HgZn$_{3}$S$_{2}$Se$_{2}$ (space group Pm) (under uniaxial strain of +3% in the [100] direction, other dimensions fixed) was studied in r2SCAN, where its elastic strain energy equals 7.618 meV per atom and its uniaxial stress (tension positive) equals 3.512 GPa.
Within r2SCAN, ordered Mg$_{0.5}$Hg$_{0.5}$S (space group P3m1) (remark: without LO-TO splitting) is found to have a highest optical phonon frequency at Γ of 328 1/cm.
CsNaGe$_{2}$F$_{6}$ (space group Pm) was studied in PBEsol, where its Voigt–Reuss–Hill shear modulus equals 4.01 GPa, its VRH Young's modulus equals 10.30 GPa, its Hill-averaged Poisson ratio equals 0.285, its longitudinal sound velocity v$_{l}$ (polycrystalline) equals 2.117 km/s and its v$_{t}$ (polycrystal) equals 1.161 km/s.
Rh$_{5}$Ge$_{3}$ (space group Cmmm) was studied in PBEsol, where its average volume per atom equals 13.7 Å^3/atom.
CsRbLi$_{2}$Hg$_{2}$Te$_{4}$ (space group Cmm2) was studied in AM05, where its computed lowest direct band-gap energy E$_{dir}$ equals 1.651 eV.
AlTiSiN (space group P6$_{3}$mc) was studied in PBEsol, where its computed energy band gap equals 0.00 eV.
SnGe$_{2}$C (space group R3m) ((0001)-plane biaxial strain: -1%) was studied in HSE06, where its computed energy band gap equals 0.00 eV.
K$_{2}$InH$_{5}$ (space group P4/mmm) was studied in r2SCAN, where its directionally averaged hole effective mass (harmonic mean) equals 0.765 m0.